Simulation summary

Hf2CuSn (P4/mmm) / optPBE-vdW / mean atomic volume 20 Å^3/atom
Zr$_3$TiV$_4$Ge$_4$ (I4mm, No. 107) / PET-MAD-S 1.6 (machine-learned potential) (remark: without LO-TO splitting) / top zone-centre optical mode 296 cm-1